Task: estimate the transition-state theory on ωB97M-V//r2SCAN+rVV10 result for the reaction SiMe3(NHSiMe3) → SiMe3* + NHSiMe3* (with one of the surface's OH pulled off it and onto the Si, so that the unit has no bond to the surface; SiMe3(NHSiMe3) = hexamethyldisilazane) on amorphous HfO2 with 6.7 OH per nm² (1.19 nm² cell, gas at 10 Pa) (remark: r2SCAN+rVV10 missed its lab check on sticking probabilities; one patch of a glass that a learned potential made; with estimated vibrations).
Answer: log10 of the rate constant of the reaction from the adsorbed state in s⁻¹ (250 °C) 0.4

Q: What does transition-state theory on optB88-vdW//r2SCAN+rVV10 give for the reaction Ru(tmm)(CO)3 → Ru(tmm)(CO)2* + CO* (Ru(tmm)(CO)3 = tricarbonyl(trimethylenemethane)ruthenium) at a full inhibitor layer of octylphosphonic acid (bound by OctPO3H2 → PC8H18O3* + ½ H2; 5.4 per nm²) on Cu (111), bare (lateral cell area 1.48 nm², under 10 Pa of gas) (remark: not checked against measurements; a surface atom is drawn up, over an unknown barrier; from a constrained structure, not a true saddle; the inhibitors move aside, over an unknown barrier; with estimated vibrations)?
A: The log10 of the rate constant of the reaction from the adsorbed state in s⁻¹ (250 °C) is -49.1.

Q: What does transition-state theory on HSE06-D3(BJ)//r2SCAN+rVV10 give for the reaction O-[C3H9Si]* + Ru(EtCp)(NC4H4) → O-Ru(NC4H4)* + [C3H9Si]EtCp (Ru(EtCp)(NC4H4) = (ethylcyclopentadienyl)(pyrrolyl)ruthenium) at a full inhibitor layer of (dimethylamino)trimethylsilane (bound by SiMe3(NMe2) + H* → SiC3H9* + C2H7N; 2.8 per nm²), less one molecule per cell, on a-SiO2 slab with 4.1 surface OH per nm² (lateral cell area 1.45 nm², under 10 Pa of gas) (remark: not checked against measurements; a higher saddle may lie on the way; from a constrained structure, not a true saddle; one patch of a glass that a learned potential made; the slab has a lower form; with estimated vibrations)?
A: The log10 of the rate constant of the reaction from the adsorbed state in s⁻¹ (250 °C) is -27.9.

Task: estimate the transition-state theory on rev-vdW-DF2//r2SCAN+rVV10 result for the reaction HfCp(NMe2)3 → Hf(C5H5)(NMe2)2* + NMe2* (HfCp(NMe2)3 = (cyclopentadienyl)tris(dimethylamido)hafnium) at a full inhibitor layer of (dimethylamino)dimethyl(octyl)silane (bound by SiMe2(nOct)(NMe2) → SiC11H26N* + CH3*; 1.3 per nm²) on bare W(110) (1.48 nm² cell, gas at 10 Pa) (remark: not checked against measurements; an unconfirmed saddle; the inhibitors move aside, over an unknown barrier; with estimated vibrations).
Answer: log10 of the rate constant of the reaction from the adsorbed state in s⁻¹ (250 °C) -9.1

Task: estimate the transition-state theory on rev-vdW-DF2//r2SCAN+rVV10 result for the reaction [C6H6N]* + W(CO)6 → [C6H6N]W(CO)5* + CO at a full inhibitor layer of aniline (bound by aniline → C6H6N* + ½ H2; 4.5 per nm²) on bare (100) face of TiN (lateral cell area 1.78 nm², under 10 Pa of gas) (remark: not checked against measurements; from a constrained structure, not a true saddle; its electronic state is in doubt; with estimated vibrations).
Answer: log10 of the rate constant of the reaction from the adsorbed state in s⁻¹ (250 °C) -43.4

Q: What does transition-state theory on HSE06-D3(BJ)//r2SCAN+rVV10 give for the reaction Mo(CO)6 → MoC6O6(NH2)* (in which the surface's Si-N bond parts, with what it took from the surface in brackets) at a full inhibitor layer of octylphosphonic acid (bound by OctPO3H2 + NH2* → PC8H18O3* + NH3; 4.3 per nm²), less one molecule per cell, on NH2/NH-terminated amorphous Si3N4 (4.3 NH2/nm², 4.3 NH/nm²) (lateral cell area 1.16 nm², under 10 Pa of gas) (remark: not checked against measurements; from a constrained structure, not a true saddle; its edge-sharing tetrahedra may be unusually reactive; one patch of a glass that a learned potential made; the reference layer relaxed to a lower form; the slab has a lower form; with estimated vibrations)?
A: The log10 of the rate constant of the reaction from the adsorbed state in s⁻¹ (250 °C) is -31.3.

Q: What does transition-state theory on optB88-vdW//r2SCAN+rVV10 give for the reaction HfI4 → HfI3* + I* at a full inhibitor layer of acetic acid (bound by AcOH → C2H3O2* + ½ H2; 7.6 per nm²) on bare Ru(0001) (1.57 nm² cell, gas at 10 Pa) (remark: not checked against measurements; from a constrained structure, not a true saddle; the inhibitors move aside, over an unknown barrier; the top may be a constrained point on the way into the layer; with estimated vibrations)?
A: The log10 of the rate constant of the reaction from the adsorbed state in s⁻¹ (250 °C) is 0.4.

Q: What does transition-state theory on optB88-vdW//r2SCAN+rVV10 give for the reaction MoF6 → MoF5* + F* at a full inhibitor layer of butylphosphonic acid (bound by BuPO3H2 + OH* → PC4H10O3* + H2O; 5.4 per nm²) on a-Al2O3 slab with 7.2 surface OH per nm² (lateral cell area 1.11 nm², under 10 Pa of gas) (remark: not checked against measurements; from a constrained structure, not a true saddle; one patch of a glass that a learned potential made; the reference layer relaxed to a lower form; the slab has a lower form; with estimated vibrations)?
A: The log10 of the rate constant of the reaction from the adsorbed state in s⁻¹ (400 °C) is -34.0.

Q: What does transition-state theory on optB88-vdW//r2SCAN+rVV10 give for the reaction Ru(cymene)(chd) → Ru(cymene)* + chd* (Ru(cymene)(chd) = (1,3-cyclohexadiene)(p-cymene)ruthenium) on Mo (110), bare (lateral cell area 1.12 nm², under 10 Pa of gas) (remark: r2SCAN+rVV10 missed its lab check on sticking probabilities; a higher saddle may lie on the way; crowded by its periodic images; the adsorbed molecule has a nearly broken bond; with estimated vibrations)?
A: The log10 of the rate constant of the reaction from the adsorbed state in s⁻¹ (250 °C) is -7.3.